Calculated properties

## GaAlSb2 (R3m), (11-20) surface, 8.7 Å film
revPBE+D3(BJ) results
remark: doubtful: it includes the strain energy of another functional's geometry
γ_surf: 0.8 J/m2

## TaMoCN (P3m1), (11-20) surface, 7.3 Å film
GGA-PBE results
γ_surf: 2.6 J/m2